{"formula": "ZrMo5", "sg": "Cmmm, orthorhombic", "xc": "r²SCAN", "N(E) within ~0.2 eV of EF [states/eV per atom]": 0.461, "direction-averaged Drude plasma frequency [eV]": 6.253, "bulk resistivity × MFP, directional mean [10⁻¹⁶ Ω m²]": 9.979}
{"formula": "ε-Cu3Sn", "sg": "Pmmn", "case": "-3.6% biaxial strain in the (010) plane, other dimensions held", "xc": "PBEsol", "N(E) within ~0.2 eV of EF [states/eV per atom]": 0.246, "strain energy per atom [meV/atom]": 36.58, "average in-plane stress (tensile positive) [GPa]": -13.06}
{"formula": "Au2B", "sg": "P63/mmc, hexagonal", "xc": "r2SCAN+SOC", "N(E) within ~0.2 eV of EF [states/eV per atom]": 0.330}
{"formula": "Ta2WRh", "sg": "Fm-3m, cubic", "xc": "LDA", "N(E) within ~0.2 eV of EF [states/eV per atom]": 0.889, "Fermi velocity averaged over the Fermi surface [10⁵ m/s]": 3.708, "isotropic shear modulus μ (Hill approximation) [GPa]": 104.0, "isotropic Young's modulus in the Voigt–Reuss–Hill (VRH) scheme [GPa]": 277.2, "C11 [GPa]": 402.3, "C12 [GPa]": 213.6}
{"formula": "BaLaPt4", "sg": "F-43m, cubic", "xc": "HSE06", "N(E) within ~0.2 eV of EF [states/eV per atom]": 0.597}
{"formula": "Hf2ZrGa3", "sg": "Cmmm, orthorhombic", "case": "+0.75% biaxial strain in the (001) plane", "xc": "r2SCAN+SOC", "N(E) within ~0.2 eV of EF [states/eV per atom]": 0.608, "strain energy per atom [meV/atom]": 1.220, "average in-plane stress (tensile positive) [GPa]": 1.365}
{"formula": "Ca2AuCu3", "sg": "Cm, monoclinic", "case": "on the lattice of Ca2AuZn3", "xc": "r2SCAN+SOC", "N(E) within ~0.2 eV of EF [states/eV per atom]": 0.383}
{"formula": "MnNi3Ga2", "sg": "P-3m1, trigonal", "case": "+0.75% biaxial strain in the (0001) plane", "xc": "HSE06", "N(E) within ~0.2 eV of EF [states/eV per atom]": 0.368, "spin polarization near the Fermi level [%]": -40.17, "max. atomic spin moment ms [μB]": 4.189}